Calculated properties

Within binary-encounter-Bethe (BEB) theory on G0W0 levels//ωB97X-D3(BJ), gaseous MoCl2Br (name: bromodichloromolybdenum) (remark: not checked against measurements) is found to have an electron-impact ionization rate coefficient (Maxwellian electrons, kT = 2 eV) of 4.6e-16 m³/s, an electron-impact ionization rate coefficient (Maxwellian electrons, kT = 3 eV) of 3.8e-15 m³/s, an electron-impact ionization rate coefficient (Maxwellian electrons, kT = 5 eV) of 2.5e-14 m³/s and an electron-impact ionization rate coefficient (Maxwellian electrons, kT = 10 eV) of 1.2e-13 m³/s.